DFT results

crystal & symmetry & theory & remark & result \\
\hline
monoclinic Sr$_3$GaGe$_3$ & C2/m & r2SCAN & - & heat of formation -0.63 eV/atom \\
tetragonal Cu$_2$GaBSe$_4$ & I$\bar{4}$ & Boltzmann equation in r2SCAN & - & Wigner coherence term as a fraction of the total lattice thermal conductivity at 300 K (r2SCAN, Boltzmann transport) 2.39 %; κ$_{ph}$ anisotropy (most conductive over least conductive direction) at T = 300 K in r2SCAN 1.1; lowest directional κ$_L$ at 300 K (r2SCAN) 5.19 W/m·K; mean fractional phonon linewidth ⟨Γ/ω⟩ at T = 300 K from r²SCAN 1.9 %; average lattice thermal conductivity at 300 K from the Boltzmann transport equation with r2SCAN 5.36 W/m·K \\
orthorhombic Nb$_3$B$_3$C & Cmcm & r2SCAN+rVV10 & - & net spin moment 0.00 μB/atom \\
monoclinic Ca$_2$GeVO$_6$ & P2$_1$/c & r2SCAN+U & - & cell volume per atom 10.6 A^3/atom \\
cubic In$_4$Bi$_3$As & P$\bar{4}$3m & PBEsol & - & cell volume per atom 35.3 A^3/atom \\
orthorhombic Pt$_3$Si$_2$ & Cmcm & r2SCAN & - & transport spin polarization (negative if minority spins dominate) 0.00 %; lowest intraband plasma frequency over all polarization directions 4.34 eV; maximum plasma frequency over all directions 7.19 eV; resistivity–mean free path product 13.0 10⁻¹⁶ Ω m²; best-axis ρλ product 8.3 10⁻¹⁶ Ω m²; ρ$_{0λ}$ along the worst transport axis 20.2 10⁻¹⁶ Ω m² \\
orthorhombic CaCo$_2$Mn$_2$O$_8$ & Imm2 & Boltzmann equation in r2SCAN+U & without scattering by spins & κ$_L$,max/κ$_L$,min at 300 K from the r²SCAN+U phonon BTE 1.28; r2SCAN+U BTE phonon thermal conductivity κ$_{ph}$ in the direction of poorest heat conduction at 300 K 9.83 W/m·K; directionally averaged κ$_L$ at 300 K (BTE, r2SCAN+U) 10.84 W/m·K; average κ$_{lat}$ (r2SCAN+U, 300 K, grain size 20 nm) 4.32 W/m·K \\
orthorhombic MgAlCrS$_4$ & Imma & HSE06 & - & calculated E$_{gap}$ 2.81 eV \\